Calculated properties

| formula | case | theory | remark | result |
|---|---|---|---|---|
| a free-standing (111) film of 5 cation layers cut from monoclinic (P21/c) HfO2 | with 2 × (O replaced by 2 F) on each face per 49 Å² cell | r²SCAN+rVV10 | not checked against measurements | average bond distance in metal layer 1 counting inward from the surface (mean of top and bottom) 2.090 angstrom; average bond distance in metal layer 2 counting inward from the surface (mean of top and bottom) 2.123 angstrom; average bond distance in metal layer 3 counting inward from the surface (mean of top and bottom) 2.126 angstrom |
| unsupported (111) nanosheet comprising 5 cationic layers of orthorhombic Pca21-ZrO$_{2}$ | polarization along c, 1 F⁻ adsorbed on the positive surface and 1 O replaced by F on the negative surface per 46 Å² cell | r²SCAN+rVV10 | not checked against measurements | mean cation–anion bond length in cation layer 1 (numbered from the positively polarized face) 2.131 angstrom; mean cation–anion bond length in cation layer 2 (numbered from the positively polarized face) 2.147 angstrom; mean cation–anion bond length in cation layer 3 (numbered from the positively polarized face) 2.148 angstrom; mean cation–anion bond length in cation layer 4 (numbered from the positively polarized face) 2.147 angstrom; mean cation–anion bond length in cation layer 5 (numbered from the positively polarized face) 2.120 angstrom |
| a free-standing (010) film of 6 cation layers cut from monoclinic (P21/c) Hf0.5Zr0.5O2 | Hf and Zr in alternate planes, with 3 H2O taken up on each face per 27 Å² cell | r²SCAN+rVV10 | not checked against measurements; some molecules are loosely bound and turn easily; sensitive to the arrangement of H | average bond distance in metal layer 1 counting from the face with the higher vacuum energy 2.129 angstrom; average bond distance in metal layer 2 counting from the face with the higher vacuum energy 2.136 angstrom; average bond distance in metal layer 3 counting from the face with the higher vacuum energy 2.135 angstrom; average bond distance in metal layer 4 counting from the face with the higher vacuum energy 2.135 angstrom; average bond distance in metal layer 5 counting from the face with the higher vacuum energy 2.136 angstrom; average bond distance in metal layer 6 counting from the face with the higher vacuum energy 2.128 angstrom |